Computed values

- BaAg4Sb2 [P42/mnm]: hybrid DFT (HSE06) density of states within about 0.4 eV of the Fermi level 0.167 states/eV per atom
- orthorhombic Ti₂Si₃ [No. 69], neutral vacant Si site (site 1 of 2), 30-atom supercell: HSEsol density of states within about 0.4 eV of the Fermi level 0.386 states/eV per atom